Simulation summary

Task: estimate the RPBE on r²SCAN+rVV10 geometries result for a shorted metal-ferroelectric-metal structure of Pca2_1 Hf0.5Zr0.5O2(001) with O-terminated IrO2(100) as top and bottom electrodes (8 cation planes thick, ordered alloy, rutile IrO2 strained to fit the film, abrupt single-domain model, polarization counted from cubic fluorite, with 1/2 O added and 1/2 H added for each outermost cation at its top interface) (remark: not checked against measurements; sensitive to spin; such voltages were far off in lab checks, mostly with the wrong sign).
Answer: top-minus-bottom electron barrier asymmetry at D = 0, expressed as a voltage 1.43 V

Q: What does RPBE on r²SCAN+rVV10 geometries give for a shorted metal-ferroelectric-metal structure of Pca2_1 Hf0.5Zr0.5O2(001) with N-terminated TiN(111) as top and bottom electrodes (8 cation planes thick, ordered alloy, rock-salt TiN strained to fit the film, abrupt single-domain model, polarization counted from cubic fluorite, with 1/2 O added for each outermost cation at its top interface) (remark: not checked against measurements; an electrode reconstructed; such voltages were far off in lab checks, mostly with the wrong sign)?
A: The top-minus-bottom electron barrier asymmetry at D = 0, expressed as a voltage is -0.34 V.

Q: What does r²SCAN+rVV10 give for a shorted metal-ferroelectric-metal structure of Pca2_1 Hf0.5Zr0.5O2(001) with W(110) as top and bottom electrodes (8 cation layers thick, ordered alloy, bcc W strained to match the film, abrupt single-domain model, polarization referenced to cubic fluorite, 1/2 H added per outermost cation at the top interface) (remark: not checked against measurements; such voltages were far off in lab checks, mostly with the wrong sign)?
A: The top-minus-bottom electron barrier asymmetry at D = 0, expressed as a voltage is 0.02 V.